Task: estimate the r2SCAN+rVV10 result for the (10-10) surface of Mn6Ge2P in P-62m (16.4 Å film) (remark: doubtful: it includes the strain energy of another functional's geometry).
Answer: surface formation energy 1.95 J/m^2

Task: estimate the PBEsol+DMFT result for LaTiPO in P4/nmm.
Answer: max. long-lived d moment (PM state) 0.209 μB and largest instantaneous d-shell magnetic moment 1.620 μB

Q: What does r2SCAN+D3(BJ) give for Sbᵢ⁰ in antimony sulfide iodide (SbSI) in C2/m (36-atom cell, μi = μi(pure element)) (remark: doubtful)?
A: The E_form is 2.36 eV.

Q: What does MACE-MPA-0 (machine-learned potential) give for CaPdP in Pmc2₁?
A: The bulk modulus B is 73 GPa.

Task: estimate the DFT-r2SCAN result for the (0 0 1) surface of Sc₆Ag₅Sn in Immm (film thickness 14.4 Å).
Answer: DOS within ~0.2 eV of EF 0.845 states/eV per atom

Q: What does DFT-r2SCAN give for the (0 0 1) surface of RaAg₂SiSe₄ in I222 (film thickness 4.2 Å)?
A: The electron affinity is 3.04 eV.

Q: What does PBEsol+D3(BJ) give for BaHgAsF in P4/nmm?
A: The atomic volume is 21.3 Å^3/atom.

Task: estimate the DFT-r2SCAN result for Y₈SbTe₄Se₃ in R-3m.
Answer: cell length a 8.487 Å and lattice parameter c 21.10 Å

Task: estimate the DFT-r2SCAN result for Ga_In (next to 2 In, 6 La and 4 Rh) in La₂Rh₂In₃ in C2/m (16.7% Ga substitution).
Answer: DOS within ~0.4 eV of EF 0.606 states/eV per atom

Q: What does DFT-PBEsol give for a neutral Co vacancy (next to 8 Co and 4 Pd) in Co5Pd3 in I4/mmm (32-atom cell)?
A: The average nearest-neighbor outward relaxation at the defect site is 0.023 Å and the maximum host-atom displacement Δr_max is 0.072 Å.

Task: estimate the optB88-vdW result for a thin (101)-oriented layer of Mg₃AuAg₂ (approximately 9 Å thick, {310} in cubic notation, with cadmium replacing the outermost silver).
Answer: DOS within ~0.2 eV of EF 0.388 states/eV per atom

Q: What does DFT-PBEsol give for Mg₂NiS₃O in Amm2?
A: The formation energy per atom is -1.08 eV/atom.

Q: What does revTPSS give for NiAs-type aluminium arsenide in P6₃/mmc?
A: The DOS within ~0.4 eV of EF is 0.203 states/eV per atom.

Task: estimate the PET-OMat-S (machine-learned potential) result for Ag substituting for Zn in CeZn2Al2 in I4/mmm (1 in 10).
Answer: substitution energy 0.30 eV

Q: What does BLYP give for the (1 0 0) surface of Sc₂In₂GaN₅ in C2/m (film thickness 13.8 Å) (remark: doubtful: it includes the strain energy of another functional's geometry)?
A: The surface formation energy is 1.93 J/m^2.

Q: What does SG4 give for NbW₂Cu₂Al₄ in C2/m?
A: The atomic volume is 14.5 Å^3/atom.

Q: What does v2-sregTM give for the (10-10) surface of Mg3La3IrPd2 in P-62m (13.0 Å film)?
A: The E_vac − EF is 2.89 eV.

Task: estimate the DFT-PBEsol result for Hᵢ⁰ in SrMgAg₅ in I-4m2 (28-atom cell, μi = μi(pure element)).
Answer: E_form 0.07 eV

Task: estimate the DFT-PBEsol result for Zn substituting for Sc in rock-salt ScSe in Fm-3m (1 in 16).
Answer: DOS within ~0.4 eV of EF 0.562 states/eV per atom

Task: estimate the HISS result for the (11-20) surface of AgCu4Al3 in P3m1 (6.8 Å film).
Answer: E_vac − EF 4.32 eV

Task: estimate the OFR2 result for Mg₃La₃AuIn₂ in P31m.
Answer: DOS within ~0.4 eV of EF 0.851 states/eV per atom

Q: What does HISS give for BaMgAgGe₂ in I-4m2?
A: The DOS within ~0.4 eV of EF is 0.232 states/eV per atom.

Task: estimate the optB88-vdW result for Zr₅Te₄ in I4/m.
Answer: DOS within ~0.4 eV of EF 0.694 states/eV per atom

Task: estimate the DFT-r2SCAN result for Ca_Sr⁰ in Sr₂CaMoN₄ in Pmn2₁ (32-atom cell, μi = μi(pure element)).
Answer: E_form -0.34 eV